Simulation summary

At the PBE level, an atomically thin sheet of CuGaBr4 (remark: doubtful) shows a direction-averaged hole mass mh (harmonic mean) of 1.839 m_e. At the PBE+D3(BJ) level, hexagonal ordered Hg0.5Zn0.5S (#186) ([1-100] axis strained uniaxially by +2.25%) shows a direction-averaged hole mass mh (harmonic mean) of 0.225 m_e, an E_strained − E_unstrained of 1.445 meV per atom and a uniaxial tensile stress (negative in compression) of 0.917 GPa.